trigonal Ru7Ir3 (P3m1), +2.25% [11-20]/[1-100] shear strain by PBEsol -> near-Fermi-level density of states (DOS, window half-width ≈ 0.2 eV) 0.802 states/eV per atom, strain energy per atom 4.924 meV atom⁻¹, stress in shear 5.086 GPa
CdPbSTe (R3m) by r2SCAN (remark: doubtful) -> lattice constant c 20.92 Å
monoclinic HfTiO4 (C2/m), under biaxial strain of +2.4% in the (001) plane by PBE -> computed direct band gap 3.016 eV
CdZnSSe (P3m1), at 6 GPa by PBE+D3(BJ) -> average volume per atom 21.8 A^3/atom
ZrTaCoSi2 (I-4m2) by WC (remark: doubtful: it includes the strain energy of another functional's geometry) -> formation energy -0.48 eV/atom
ZrTiO4 (I-4m2) by rigid-ion Morse (force field) -> average volume per atom 12.9 A^3/atom
CdSc2O4 (Fd-3m), on the lattice of CdIn2O4 by PBE -> bulk elastic modulus 97 GPa
orthorhombic TiTaMo4 (Amm2) by EAM (force field) -> average volume per atom 16.2 A^3/atom
trigonal MoHfP2 (P-3m1), +2.4% [11-20] uniaxial strain by PBE -> mean lateral strain ε_lat -0.600 %
rutile GeO2, -2.4% [001] uniaxial strain by PBEsol -> computed band gap 1.82 eV; vs experiment: unstrained GeO2 (rutile, P42/mnm): optical gap 5.35 eV (direct-allowed transition)
orthorhombic Fe3CoPdNi (Amm2) by PBEsol -> a-axis length 3.565 Å, cell parameter along the b axis 3.639 Å, lattice constant c 10.75 Å, theoretical density 9.326 g cm⁻³, mean NN distance 2.484 Å, shortest Pd nearest-neighbour distance 2.547 Å
FeB3N4 (P-6m2), at 0.5 GPa by GFN1-xTB (tight binding) -> average volume per atom 9.9 A^3/atom
AgCu3Ni2Sn2 (Pmm2) by PBEsol -> average volume per atom 14.0 A^3/atom
monoclinic Sn3GeO8 (C2/m) by PBE -> harmonic mean of the directional hole effective masses 1.479 m0
NaCl-type SnSb by PBEsol -> formation energy -0.04 eV/atom
orthorhombic LaTiNO2 (I212121) by PBEsol -> formation energy -2.84 eV/atom